DFT results

Q: What does PBE give for orthorhombic Nb5C2N3 (space group Immm) (-1.2% (001) biaxial strain)?
A: The electronic density of states near the Fermi level (within about 0.2 eV) is 0.405 states/eV per atom, the strain energy is 5.480 meV per atom and the mean in-plane normal stress in the tension-positive convention is -6.613 GPa.

Task: estimate the LDA result for trigonal CdPbPCl (space group P3m1).
Answer: electronic density of states near the Fermi level (within about 0.2 eV) 0.231 states/eV per atom

Q: What does PBEsol give for trigonal titanium molybdenum nitride (Ti2MoN3) (space group P-3m1) (under 4.5 GPa pressure)?
A: The electronic density of states near the Fermi level (within about 0.2 eV) is 0.494 states/eV per atom.

Q: What does WC give for FeCo2CSn (space group P4/mmm) (+0.75% biaxial strain in the (001) plane)?
A: The electronic density of states near the Fermi level (within about 0.2 eV) is 0.883 states/eV per atom, the electron spin polarization in an energy window around EF is 4.52 % and the largest local magnetic moment (spin contribution) is 0.952 μ_B.

Q: What does PBEsol give for cubic niobium nitride (NbN) (space group Fm-3m)?
A: The electronic density of states near the Fermi level (within about 0.2 eV) is 0.441 states/eV per atom and the mean Fermi speed is 8.731 10⁵ m/s.

Task: estimate the LDA result for trigonal hafnium titanium carbide (Hf3Ti3C4) (space group P3m1) (under 4 GPa pressure).
Answer: electronic density of states near the Fermi level (within about 0.2 eV) 0.412 states/eV per atom

Task: estimate the PBEsol result for orthorhombic tantalum niobium carbide (Ta2NbC3) (space group Immm) (-3.6% [100] uniaxial strain).
Answer: electronic density of states near the Fermi level (within about 0.2 eV) 0.311 states/eV per atom, strain energy 24.03 meV per atom and uniaxial stress (+ tensile, − compressive) -19.50 GPa

Q: What does PBEsol give for rhombohedral Ag3Au3Sn2 intermetallic (space group R3m)?
A: The electronic density of states near the Fermi level (within about 0.2 eV) is 0.217 states/eV per atom.

Task: estimate the r2SCAN result for ZrMo2HfSi4 (space group Pmm2) (at 4 GPa).
Answer: electronic density of states near the Fermi level (within about 0.2 eV) 0.382 states/eV per atom

Q: What does r2SCAN give for orthorhombic molybdenum vanadium nitride (MoVN2) (space group Pmm2)?
A: The electronic density of states near the Fermi level (within about 0.2 eV) is 0.469 states/eV per atom and the mean Fermi speed is 3.831 10⁵ m/s.

Task: estimate the PBE result for monoclinic titanium niobium vanadium nitride (Ti2NbVN4) (space group C2/m) (+0.8% (100) biaxial strain).
Answer: electronic density of states near the Fermi level (within about 0.2 eV) 0.474 states/eV per atom

Q: What does r2SCAN give for monoclinic iridium platinum silicide (IrPt3Si4) (space group Pm) (-1.2% (010) biaxial strain)?
A: The electronic density of states near the Fermi level (within about 0.2 eV) is 0.211 states/eV per atom, the strain energy is 3.699 meV per atom and the mean in-plane normal stress in the tension-positive convention is -3.454 GPa.

Task: estimate the PBEsol result for rhombohedral PtFe intermetallic (space group R-3m).
Answer: electronic density of states near the Fermi level (within about 0.2 eV) 0.755 states/eV per atom, mean Fermi speed 4.479 10⁵ m/s, electron spin polarization in an energy window around EF -50.06 % and largest local magnetic moment (spin contribution) 2.831 μ_B
In experiments on PtFe (CuAuI type, P4/mmm), the ordered moment is 2.8 μB (for Fe, 300 K, atomically ordered).

Q: What does rSCAN give for tetragonal Ru2CoNi intermetallic (space group P4/mmm) (using the Fe2CoNi cell parameters)?
A: The electronic density of states near the Fermi level (within about 0.2 eV) is 0.764 states/eV per atom, the electron spin polarization in an energy window around EF is -0.01 % and the largest local magnetic moment (spin contribution) is 1.928 μ_B.

Q: What does AM05 give for SnGe (space group P2)?
A: The electronic density of states near the Fermi level (within about 0.2 eV) is 0.426 states/eV per atom.

Task: estimate the RPBE result for rhombohedral VWCO (space group R3m).
Answer: electronic density of states near the Fermi level (within about 0.2 eV) 0.482 states/eV per atom and mean Fermi speed 4.098 10⁵ m/s

Task: estimate the LDA result for trigonal Zr2S3Te (space group P3m1) (using the Mo2S3Te cell parameters).
Answer: electronic density of states near the Fermi level (within about 0.2 eV) 0.811 states/eV per atom

Task: estimate the PBE result for CuInO2 (space group P4mm) (at 1.5 GPa).
Answer: electronic density of states near the Fermi level (within about 0.2 eV) 0.334 states/eV per atom and mean Fermi speed 5.224 10⁵ m/s

Q: What does PBE give for ZrWSi2 (space group P-6m2)?
A: The electronic density of states near the Fermi level (within about 0.2 eV) is 0.775 states/eV per atom, the mean Fermi speed is 3.954 10⁵ m/s, the polarization-averaged intraband plasma energy is 4.603 eV, the ωp (basal plane) is 4.597 eV, the ħω_p,c is 4.615 eV and the ρ × λ (directional average) is 10.70 10⁻¹⁶ Ω m².

Q: What does PBE give for rhombohedral TiMo intermetallic (space group R-3m)?
A: The electronic density of states near the Fermi level (within about 0.2 eV) is 1.234 states/eV per atom and the mean Fermi speed is 4.190 10⁵ m/s.

Task: estimate the PBEsol result for monoclinic RuCo5 intermetallic (space group C2/m) (-2% (100) biaxial strain).
Answer: electronic density of states near the Fermi level (within about 0.2 eV) 1.532 states/eV per atom, electron spin polarization in an energy window around EF -20.07 %, largest local magnetic moment (spin contribution) 1.507 μ_B, strain energy 15.33 meV per atom and mean in-plane normal stress in the tension-positive convention -11.62 GPa

Task: estimate the PBE+D3 result for NaCl-type indium monotelluride.
Answer: electronic density of states near the Fermi level (within about 0.2 eV) 0.487 states/eV per atom

Task: estimate the r²SCAN+D3(BJ)-ATM result for orthorhombic silver aluminum telluride (AgAlTe2) (space group Amm2).
Answer: electronic density of states near the Fermi level (within about 0.2 eV) 0.211 states/eV per atom and mean Fermi speed 9.887 10⁵ m/s

Task: estimate the PBEsol result for C15 NbCo2.
Answer: electronic density of states near the Fermi level (within about 0.2 eV) 1.651 states/eV per atom and largest local magnetic moment (spin contribution) 0.013 μ_B